## scheelite-type zirconium orthosilicate(001) surface, 13.3 Å thick layer
HSE06 hybrid DFT results
theoretical direct gap Eg,dir: 5.808 eV

## Cu4TiS4(001) surface [I-42m, No. 121], 5.3 Å thick layer
PET-MAD-S 1.6 (machine-learned potential) results
E_surf: 0.41 J m-2

## ZnCdSn2O6 [R3]
DFT (PBEsol) results
conduction-band effective mass: 0.18 m_e

## ZrO2 (zirconium dioxide), thin film exposing the (010) face, ca. 10 Å thick
DFT (PBE) results
ionisation energy: 7.01 eV

## Pt2STe, neutral Te vacancy in a sheet, 36-atom cell
DFT-LDA results
remark: doubtful: a reported test of magnetic order or of stability may not show what is said of it
average outward relaxation of the first-neighbor shell around the defect: -0.038 Å
largest displacement magnitude among host-lattice atoms: 0.877 Å

## kyanite (Al2SiO5) [P-1, No. 2], germanium replacing aluminum (site 3 of 4), site fraction 1/8
MACE-MPA-0+D3(BJ) (machine-learned potential) results
substitution energy E_sub: 4.85 eV

## Zn3Ti2Ge3 [C2/m, No. 12], lithium replacing zinc (next to 6 Ge, 4 Ti and 2 Zn), site fraction 1/9
DFT (PBEsol) results
substitution energy E_sub: -0.03 eV

## Zr (zirconium), thin film exposing the (10-11) face, about 10 Å thick, with hafnium in place of the outermost zirconium
revPBE results
density of electronic states g(E) within roughly 0.2 eV on either side of the Fermi level: 1.423 states/eV per atom

## IrPt, thin film exposing the (010) face, about 8 Å thick, with cobalt in place of the outermost iridium
LDA (VWN) results
density of electronic states g(E) within roughly 0.2 eV on either side of the Fermi level: 1.556 states/eV per atom
spin polarization near EF: -17.27 %
largest single-site spin moment (m_max): 1.822 Bohr magnetons

## CdSiCTe(11-20) surface [R3m, No. 160], 5.8 Å thick layer
DFT (PBEsol) results
E_surf: 0.55 J m-2

## AlPO4 [P21], (001) surface, 9.0 Å film
DFT (PBEsol) results
ionisation energy: 7.86 eV

## CsRbPtI6 [F-43m]
PET-MAD-S 1.6 (machine-learned potential) results
bulk modulus K: 10 GPa